Relaxed structures from a DFT study of the reaction Br* + H* → HBr(g) (recombinative desorption) at two neighbouring top atoms (C-Br and C-H) on otherwise H-covered diamond(111)

They can include metastable forms, forms that only their symmetry keeps from distorting, and reference structures, such as a clean host or a free molecule. Many lattices were held, and may come from another functional. Learned potentials proposed many of the starting structures, and made any amorphous part.

A slab (1 Br, 96 C and 31 H atoms), relaxed in r2SCAN+rVV10 with the first 48 atoms held:
128
Lattice="10.0618 0 0 -5.0309 8.7138 0 0 0 20" pbc="T T F"
H 1.258 0.726 6
H 3.773 0.726 6
H 6.289 0.726 6
H 8.804 0.726 6
H 0 2.905 6
H 2.515 2.905 6
H 5.031 2.905 6
H 7.546 2.905 6
H -1.258 5.083 6
H 1.258 5.083 6
H 3.773 5.083 6
H 6.289 5.083 6
H -2.515 7.261 6
H 0 7.261 6
H 2.515 7.261 6
H 5.031 7.261 6
C 1.258 0.726 7.08
C 3.773 0.726 7.08
C 6.289 0.726 7.08
C 8.804 0.726 7.08
C 0 2.905 7.08
C 2.515 2.905 7.08
C 5.031 2.905 7.08
C 7.546 2.905 7.08
C -1.258 5.083 7.08
C 1.258 5.083 7.08
C 3.773 5.083 7.08
C 6.289 5.083 7.08
C -2.515 7.261 7.08
C 0 7.261 7.08
C 2.515 7.261 7.08
C 5.031 7.261 7.08
C 0 0 7.593
C 2.515 0 7.593
C 5.031 0 7.593
C 7.546 0 7.593
C -1.258 2.179 7.593
C 1.258 2.179 7.593
C 3.773 2.179 7.593
C 6.289 2.179 7.593
C -2.515 4.357 7.593
C 0 4.357 7.593
C 2.515 4.357 7.593
C 5.031 4.357 7.593
C -3.773 6.535 7.593
C -1.258 6.535 7.593
C 1.258 6.535 7.593
C 3.773 6.535 7.593
C 0 0 9.134
C 2.516 0 9.138
C 5.031 0 9.134
C 7.546 0 9.134
C -1.258 2.179 9.133
C 1.258 2.179 9.138
C 3.773 2.179 9.138
C 6.289 2.179 9.134
C -2.515 4.357 9.132
C 0 4.357 9.138
C 2.516 4.357 9.138
C 5.031 4.357 9.138
C -3.773 6.535 9.132
C -1.258 6.535 9.132
C 1.258 6.535 9.134
C 3.773 6.535 9.134
C -0.001 1.452 9.648
C 5.032 1.452 9.648
C 7.546 1.452 9.647
C -1.258 3.631 9.646
C 6.29 3.631 9.646
C -2.515 5.809 9.645
C 0 5.81 9.646
C 2.516 5.81 9.648
C 5.032 5.81 9.646
C -3.773 7.987 9.646
C -1.257 7.987 9.646
C 1.258 7.988 9.647
C 3.773 7.988 9.647
C 2.516 1.457 9.652
C 1.261 3.629 9.652
C 3.77 3.629 9.652
C 2.515 1.446 11.22
C -0.002 1.451 11.194
C 5.033 1.451 11.194
C 7.546 1.452 11.194
C -1.259 3.631 11.19
C 1.253 3.634 11.22
C 3.778 3.634 11.22
C 6.29 3.631 11.19
C -2.515 5.809 11.193
C -0.001 5.81 11.19
C 2.515 5.811 11.194
C 5.032 5.81 11.19
C -3.773 7.986 11.19
C -1.257 7.986 11.19
C 1.258 7.988 11.194
C 3.773 7.988 11.194
C 1.251 0.718 11.687
C 3.78 0.718 11.687
C 6.29 0.726 11.682
C 8.803 0.726 11.682
C -0.01 2.903 11.687
C 2.516 2.904 11.676
C 5.041 2.903 11.687
C 7.546 2.905 11.68
C -1.258 5.083 11.68
C 1.254 5.093 11.687
C 3.777 5.093 11.687
C 6.289 5.083 11.68
C -2.515 7.261 11.68
C -0.001 7.261 11.68
C 2.516 7.263 11.682
C 5.032 7.261 11.68
H 1.242 0.703 12.788
H 3.789 0.703 12.788
H 6.288 0.726 12.789
H 8.805 0.726 12.789
H -0.028 2.903 12.788
H 5.059 2.903 12.788
H 7.546 2.908 12.786
H -1.255 5.081 12.786
H 1.245 5.108 12.788
H 3.786 5.108 12.788
H 6.286 5.082 12.786
H -2.516 7.264 12.786
H -0.003 7.26 12.786
H 2.515 7.261 12.789
H 5.034 7.26 12.786
Br 2.515 2.904 13.763
